| formula | symmetry | system | theory | remark | result |
|---|---|---|---|---|---|
| α-cristobalite SiO2(101) with 4.9 single silanols per nm² | - | reaction Hf-O-H* + TiCl4 → Hf-O-TiCl3* + HCl (next cycle's ligand exchange; following O-H* + HfCl4 → O-HfCl3* + HCl and then O-HfCl3* + H2O → O-HfCl2(OH)* + HCl and then O-HfCl2(OH)* + H2O → O-HfCl(OH)2* + HCl and then O-HfCl(OH)2* + H2O → O-Hf(OH)3* + HCl; the grafted Hf is bonded to one O and one OH of the surface), 1.63 nm² cell | r²SCAN+rVV10 | not checked against measurements; other bonds change too | energy of reaction between isolated reactants and isolated products -0.26 eV; reaction energy ΔE, separated reactants → adsorbed products (before desorption) -0.56 eV; product desorption energy 0.30 eV |
| reaction TiCpCl3* + H* → TiCl3* + CpH* on Si-terminated C49-TiSi2(021) (axes a < c < b) | - | - | harmonic transition-state theory on r²SCAN+rVV10//rev-vdW-DF2 | the same calculation in rev-vdW-DF2 missed its lab check on barriers; the surface itself rearranges; only an estimate, as no saddle converged | 300 °C reverse rate constant per site at unit coverages, log10(k/s⁻¹) -1.9 |
| parallel bilayer of CdI2-type CaCl2 on InSe in AbbA CaB stacking | - | sites lettered from the bottom, anions in capitals, strained to a common lattice | HSE06-D3(BJ) on r²SCAN+rVV10 geometries | not checked against measurements | Δφ (electrostatic potential in vacuum, above minus below) 31.7 mV |
| cubic rocksalt (B1) ZnO with 58.3% magnesium substitution on the cation sublattice | - | stress-free, one quasi-random Mg28Zn20O48 cell | DFT (r2SCAN) | not checked against measurements | unit-cell parameter a 4.232 Å |
| one copper atom on an unsupported 1T-phase PtSe₂ monolayer with one selenium vacancy on the upper side | - | - | RPBE on r²SCAN+rVV10 geometries | the same calculation in r2SCAN+rVV10 missed its lab check | binding strength at the deepest site, measured from the isolated atom (positive if bound) 2.52 eV; relative energy of the deepest site (zero: adatom on pristine sheet) -1.32 eV |
| amorphous In-Ga-Zn oxide (In:Ga:Zn = 5:1:6) | - | In atom (bonded to 6 O at 2.08 to 2.45 Å), defect-free, quenched sample 3 | HSE06 on r²SCAN geometries | such values missed their lab check, which had only other elements; a learned potential made the glass | ¹¹⁵In quadrupolar coupling constant C_Q 241 MHz |
| CHC(O)CHC(C)O(ads) → CC(O)CHC(C)O(ads) + H(ads) on the Rh(211) surface | - | - | RPBE//rev-vdW-DF2 | not checked against measurements | ΔE of reaction with adsorbates at infinite separation -0.63 eV |
| Ir | Fm-3m | free-standing 1.36 nm thick (110) film, 10 atomic layers, 300 K, current along [1-10] | PBEsol on rescaled r²SCAN geometries | not checked against measurements | width-normalized ballistic conductance at ΔEF = -0.2 eV 26.1 G₀/nm; width-normalized ballistic conductance at ΔEF = -0.1 eV 27.0 G₀/nm; width-normalized ballistic conductance at ΔEF = +0.1 eV 27.0 G₀/nm; width-normalized ballistic conductance at ΔEF = +0.2 eV 28.2 G₀/nm |
| surface reaction SiH₂CH₂CHCH₂_ads → SiHCH₂CHCH₂_ads + H_ads on CoSi₂(110), Co/Si termination | - | - | harmonic transition-state theory on RPBE//rev-vdW-DF2 | the surface itself rearranges | 300 °C reverse rate constant per site at unit coverages, log10(k/s⁻¹) 9.8 |
| Σ19 (331)[1-10] symmetric tilt grain boundary in rock-salt TiC | - | - | DFT (r2SCAN) | not checked against measurements | GBE 2.05 J m-2; excess volume per unit area 0.34 Å |
| O vacancy near the Si(001)/SiO₂ boundary (model no. 2) | - | 1.4 Å into the Si from interface 1, total charge 0, reaction: Si-Si + NH3 → Si-NH2 + H-Si | DFT (r2SCAN) | one path at one site in one model; the bonds that change differ from those named; may include a change elsewhere in the stack; only H's modes are counted, with one too many at the saddle; not checked against measurements | ΔE_ZPE‡ (forward, H) -0.195 eV; ΔZPE of the forward barrier for D -0.138 eV; zero-point energy correction to the reverse barrier for hydrogen -0.053 eV; ZPE correction to the reverse activation energy (D) -0.038 eV; reaction ZPE change, products minus reactants, with ¹H -0.141 eV; zero-point vibrational energy (ZPVE) correction to the energy of reaction, deuterium case -0.100 eV |
| InGaZnO₄ in a low-density amorphous state at 4.75 g/cm³ | - | In atom (neighbours O at 2.10, 2.10, 2.10, 2.21 and 2.35 Å; H at 2.28 Å; nearest metal Ga at 2.96 Å; 2.28 Å from the defect) at an O vacancy holding two H (charge +1; as two H on metals; the missing O was bonded to 2 In and 1 Ga; nearest metals Ga at 1.7 Å, In at 2.0 Å, In at 2.4 Å, Ga at 3.3 Å and Zn at 3.9 Å) | DFT (r2SCAN) | a learned potential made the glass; the structure isn't a minimum in HSE06; this method's Ga and In couplings were 30 to 70% too small in two measured radicals; the isotropic part lacks core polarization; this form is never the stable one in HSE06 | A_iso(¹¹⁵In) -171 MHz; smallest-magnitude eigenvalue of the In-115 hyperfine matrix -163 MHz; ¹¹⁵In hyperfine coupling tensor principal component (intermediate in magnitude) -173 MHz; ¹¹⁵In HFCC (largest-magnitude principal component) -177 MHz |
| SiH₂OH adsorbed on the Si-terminated (112) surface of tetragonal WSi₂ | - | - | optB88-vdW//rev-vdW-DF2 | the same calculation in rev-vdW-DF2 missed its lab check; some starts fell apart, so it may be short-lived | formation energy taking H₂O(g), SiH₄(g) and H₂(g) as reference states -1.66 eV |
| Ge | #227 | Sb_Ge at the (111) extrinsic stacking fault, charge +1 | r²SCAN (VASP) | - | net atomic charge of Sb from Bader analysis, site nearest the fault plane 0.0 e; minimum Sb–Ge separation for the site nearest the fault plane 2.627 Å; off-site shift Δr(Sb) at the site closest to the fault 0.00 Å; Bader charge on Sb in the bulk-like region far from the fault 0.0 e; distance from Sb to its nearest Ge neighbor in the bulk-like region far from the fault 2.634 Å; Sb off-site displacement (far from the fault plane) 0.00 Å |
| rutile TiO₂ with 1 Ti replaced by Si in a supercell of 8 formula units | - | (001) film at -2% biaxial strain, space group C2/m, the ideal rutile cell's axes a ≤ b | DFT (PBEsol) | the same calculation in PBEsol on the r2SCAN+rVV10 structure missed its lab check | ε∞ along a 6.85; ion-clamped dielectric constant along b 6.85; ε∞ along c 7.96 |
| gaseous ZrF2(NMe2)⁻ | - | anion of: (dimethylamido)difluorozirconium | ωB97M-V//ωB97X-D3(BJ) | - | 2S+1 (ground state) 1 |
| clean (100) facet of MgO | - | etch step *Mg + *OH + HBr(g) → *Mg-Br + H2O(g) (HBr turning OH into H2O; once the site has reacted with 1 HBr), 1.41 nm² cell | transition-state theory on r²SCAN+rVV10 | not checked against measurements; a barrierless path may exist; the products lie above the transition state | log10 of the rate of passage through the TS in s⁻¹ per free site from the gas-phase reactant at 1 Torr and 250 °C 0.0; log10 of the rate of passage through the TS in s⁻¹ per free site from the gas-phase reactant at 1 Torr and 600 °C 1.3; log base 10 of the per-second reaction rate constant of the adsorbed species at 25 °C -3.5; log base 10 of the per-second reaction rate constant of the adsorbed species at 250 °C 3.6; log base 10 of the per-second reaction rate constant of the adsorbed species at 600 °C 7.4 |
| O₂(a) → 2 O(a) over W(110) | - | - | harmonic transition-state theory on r²SCAN+rVV10//rev-vdW-DF2 | the same calculation in rev-vdW-DF2 missed its lab check on barriers; it probably has a faster way to split; the saddle is mainly another motion than the bond's breaking | base-10 logarithm of the forward reaction rate constant in s⁻¹ at 200 °C 11.6; base-10 logarithm of the forward reaction rate constant in s⁻¹ at 300 °C 11.8; base-10 logarithm of the forward reaction rate constant in s⁻¹ at 400 °C 11.9; 300 °C reverse rate constant per site at unit coverages, log10(k/s⁻¹) -53.5; reactive sticking coefficient at 300 °C (log10) 0.0 |
| H-covered GaN(0001)-2×2 with N adatoms | - | reaction H* + H* → H2(g) (recombinative desorption) at an adatom and the nearest rest atom (N-H and Ga-H), 1.05 nm² cell | ωB97M-V//r²SCAN+rVV10 | r2SCAN+rVV10 missed its lab check on barriers | Ea 3.44 eV; energy barrier of the reverse surface reaction, from adsorbed products 0.43 eV |
| Ni(CO)₄ adsorbed on a bare NiAl(110) slab | - | coverage 1.08 per nm², intact | r²SCAN+rVV10 | partly dissociated, with a bond stretched by over 18%; at best metastable, as a reacted form is lower in r2SCAN+rVV10 | shortest Ni-Al bond length between adsorbate and surface 2.67 Å; shortest bond from adsorbate Ni to surface Ni 2.51 Å; shortest C-Ni bond length between adsorbate and surface 1.78 Å; largest Δd(Ni-C) on adsorption 0.343 Å; largest Δd(C-O) on adsorption 0.026 Å |
| wurtzite Al₀.₇₅Sc₀.₂₅N carrying Hf on the cation sublattice at 8.33% site occupancy and C on the anion sublattice at 8.33% site occupancy | - | stress-free, one quasi-random Al32Sc12Hf4C4N44 cell, single domain | DFT (LDA) | not checked against measurements | elastic modulus C11 307 GPa; elastic modulus C12 165 GPa; elastic modulus C13 138 GPa; elastic modulus C33 209 GPa; elastic modulus C44 107 GPa |
| Pt(111), with a quarter layer of O in fcc hollows (2×2) | - | - | PBEsol on r²SCAN+rVV10 geometries | - | vacuum work function 5.85 eV |
| (Ca, Si)-codoped w-GaN with Ca on 25% and Si on 25% of cation sites | - | stress-free, one quasi-random Ga24Ca12Si12N48 cell, single domain | DFT (r2SCAN) | the same calculation in r2SCAN+rVV10 missed its lab check | d33 7.0 pm/V; d31 -2.9 pm/V; d15 -2.6 pm/V; effective piezoelectric coefficient d33,f of a clamped film along c 4.70 pm/V |
| TiN(111) with θ(O) = 1 at the next N sites and θ(H) = 1/3 on top of the O | - | H2 adsorbed, 0.93 nm² cell | optB88-vdW//r²SCAN+rVV10 | not checked against measurements | molecular adsorption energy (negative if bound) -0.10 eV |
| amorphous In-Ga-O with In:Ga = 3:1 | - | O atom (neighbours Ga at 1.82 Å (which has 4 O), In at 2.14 Å (5 O), In at 2.19 Å (5 O)), defect-free, quenched sample 3, 1 eV broadening, energy scale calibrated to ZnO's measured peak | r²SCAN with a full core hole | such values missed their lab check; a learned potential made the glass | O K-edge onset energy (σ = 0.25 Mb) 531.69 eV; center of mass of the O K-edge XAS spectrum between 528 and 548 eV 538.56 eV; O K-edge XAS peak position (1st of 4 peaks) 533.9 eV; hν at the 2nd of 4 O K-edge absorption maxima 538.1 eV; energy of the 3rd of 4 absorption maxima at the oxygen K edge 541.0 eV; oxygen K-edge absorption peak energy (4th of 4 peaks) 545.0 eV |
| Cu/TiN/Cu via interface, fcc Cu(111) on both sides, with 4 atomic planes of rock-salt TiN(001) | - | listed from the bottom up, matched at 5:3:5 surface cells, strained by up to 2.3%, each crystal's close-packed rows turned from the last one's by 14° then 14°, the two leads twinned | DFT (r2SCAN) | this method missed its lab check; an idealized interface | thermodynamic work of adhesion, upper copper on TiN 1.35 J m-2 |
| gaseous SiH2(NEt2) | - | name: (diethylamido)dihydridosilicon | binary-encounter-Bethe (BEB) theory on Hartree-Fock orbitals with an ωB97M-V threshold | not checked against measurements | Maxwellian electron-impact ionization rate coefficient at Te = 2 eV 7.9e-16 m³/s; Maxwellian electron-impact ionization rate coefficient at Te = 3 eV 4.4e-15 m³/s; Maxwellian electron-impact ionization rate coefficient at Te = 5 eV 2.4e-14 m³/s; Maxwellian electron-impact ionization rate coefficient at Te = 10 eV 1.2e-13 m³/s |
| sixfold-coordinated site on GaF₃(011̄2) | - | reaction Ga* + 3 F* + 3 HCl(g) → Ga vacancy + GaCl3(g) + 3 HF(g) at a top Ga atom (originally bonded to 6 F), 2.01 nm² cell | RPBE//r²SCAN+rVV10 | r2SCAN+rVV10 missed its lab check on which materials etch | ΔE_overall per atom removed 0.97 eV |
| Si dangling bond with three Si back-bonds near the SiO₂/Si₀.₇₅Ge₀.₂₅(001) interface, the Si₀.₇₅Ge₀.₂₅ strained to Si | - | 0.8 Å into the Si0.75Ge0.25 from interface 2, total charge 0, reaction: Si• + H2O → Si-OH + H | RPBE | one path at one site in one model; the bonds that change differ from those named; the released atom ends up bonded, not free; the reactants have a lower arrangement; not checked against measurements | activation energy of the forward reaction 0.91 eV; energy difference between final and initial states, E_f − Ei 0.11 eV |
| GeSi₃ | #115 | Sr(Si), an ordered alloy, on the 2g site with 2 Si + 2 Ge neighbours at a mean 2.38 Å | DFT (r2SCAN) | - | no. of unpaired electrons for defect charge 0 0.0; no. of unpaired electrons for defect charge -1 1; no. of unpaired electrons for defect charge -2 0.0; m_loc(Sr), q = -1, PAW-sphere projection 0.03 μB |
| ZnEt2 adsorbed on bare θ-TaN(0001), ending in Ta | - | coverage 1.12 per nm², reacted: split into ZnC2H5 (on Ta) and C2H5 (on Ta), 1 Zn-C bond opened | vdW-DF2 | the same calculation in r2SCAN+rVV10 missed its lab check; the surface is metastable, as it has a lower form; other products may be lower | reactive adsorption energy from the gas (negative if exothermic) -2.58 eV |
| reaction of adsorbed cyclo[C(C(CH)(CH₃))CHCHC(CH₃)CHCH] with adsorbed O to adsorbed cyclo[C(C(CH)(CH₃))CHCHC(CH₂)CHCH] and OH on Ru(101̄1) | - | - | RPBE//rev-vdW-DF2 | not checked against measurements | ΔE of reaction with adsorbates at infinite separation 0.30 eV |